Calculated properties

## Ag3VS3Te (space group R3m)
r²SCAN results
formation energy: -0.43 eV/atom

## Sr2YCo3O8 (space group I4/mcm, no. 140)
PBE+U results
formation energy: -2.35 eV/atom

## HfVS4 (space group C2/m, no. 12)
rev-vdW-DF2 results
formation energy: -1.30 eV/atom

## AgP2VS6 (space group P2/c, no. 13)
rev-vdW-DF2 results
formation energy: -0.48 eV/atom

## In2AlPAs2 (space group Pm)
PET-OMAD-S (machine-learned potential) results
formation energy: -0.27 eV/atom

## Al3SbAs2 (space group P-3m1, no. 164), P-3m1 order with 17% unlike pairs
HSE results
remark: doubtful: it includes the strain energy of another functional's geometry
formation energy: -0.19 eV/atom

## Ga3B3As4Bi2 (space group P3m1, no. 156)
r²SCAN results
formation energy: 0.22 eV/atom

## CsVCl6 (space group C2/m, no. 12)
SevenNet-0 (machine-learned potential) results
formation energy: -1.36 eV/atom

## YCuSn2S4 (space group P2/m, no. 10)
SevenNet-l3i5 (machine-learned potential) results
formation energy: -0.75 eV/atom

## Pd2PtFe5 (space group Cmmm, no. 65)
PET-OMat-S (machine-learned potential) results
formation energy: -0.04 eV/atom

## W3TaSe8 (space group P-6m2)
HSE06+D3(BJ) results
remark: doubtful: it includes the strain energy of another functional's geometry
formation energy: -0.68 eV/atom

## Na5PO4Te (space group P4/nmm, no. 129)
r²SCAN results
formation energy: -1.99 eV/atom